DFT results

Au2CdGeSe2Te2 (space group C2)
functional: HSE06
calculated band gap: 0.85 eV

Zr2Pd4HgAu (space group Cmmm, orthorhombic)
functional: PET-OMAD-S (machine-learned potential)
shear modulus (Hill average): 64.46 GPa
Young's modulus (Hill average): 170.8 GPa
highest zone-centre vibration of the computed cell: 204.9 cm⁻¹
energy of mixing from ZrPd2Au and ZrPd2Hg in the I4/mmm structure: 4.024 meV/atom
Poisson's ratio (Hill average): 0.325
longitudinal speed of sound in a polycrystal: 4.451 km/s

In2Se (space group P-3m1, trigonal), -1% equibiaxial strain in (11-20)
functional: HSEsol
volume: 26.2 Å³/atom

ZrPdGe2 (space group P4/nmm, tetragonal)
functional: HSE06
shear modulus (Hill average): 72.28 GPa
Young's modulus (Hill average): 182.4 GPa
elastic constant C11: 203.8 GPa
elastic constant C12: 94.73 GPa
elastic constant C13: 89.53 GPa
elastic constant C33: 193.2 GPa

HgGeSb2 (space group R-3m, rhombohedral)
functional: PBEsol
formation energy: 0.10 eV/atom

L10 TaIr
functional: PBEsol+SOC
bulk modulus: 298 GPa

TaGa2F8 (space group C2/m, monoclinic)
functional: r2SCAN
density of states within about 0.4 eV of the Fermi level: 0.053 states/eV per atom

Mg3ZrRh4 (space group R-3m, rhombohedral)
functional: r2SCAN
volume: 15.5 Å³/atom